First-principles data

| compound | method | remark | electron barrier [eV] | hole barrier [eV] |
|---|---|---|---|---|
| Cmcm ZrSi(010) on P63mc InN(11-20) | r²SCAN+rVV10 with HSE06 band edges | this method failed a lab check: a barrier's change between two metals on one substrate | -0.817 | 1.50 |
| Fdd2 Y3Ge5(010) on P21/c Bi2O3(010) | r²SCAN+rVV10 with HSE06 band edges | this method failed a lab check: a barrier's change between two metals on one substrate | 0.821 | 2.24 |